{"compound": "Ag₂Nb₄O₁₉Se₄", "space_group": "P1̄, No. 2", "method": "r2SCAN", "splitting of the top two valence bands [eV]": 0.23}
{"compound": "MgZn2O3", "space_group": "P-3m1", "method": "r2SCAN", "splitting of the top two valence bands [eV]": 0.00}